Formula	Case	Method	Remark	Activation energy for reaction out of the adsorbed state from the Arrhenius equation at 250 °C [eV]	log10 of the surface reaction rate constant relative to the adsorbed state, k in s⁻¹, T = 250 °C	log10 of the back-reaction rate constant in s⁻¹ at 250 °C	log10 of the reaction probability per impingement at T = 250 °C
methylated amorphous SiO2 with 2.8 Si-CH3/nm² and 1.4 OH/nm² (model of SiOCH)	reaction O-H* + GeH4 → O-GeH3* + H2, lateral cell area 1.45 nm², under 10 Pa of gas	transition-state theory on HSE06-D3(BJ)//r2SCAN+rVV10	r2SCAN+rVV10 missed its lab check on sticking probabilities; one patch of a glass that a learned potential made; the slab may have a lower form	2.01	-8.0	-9.5	-19.0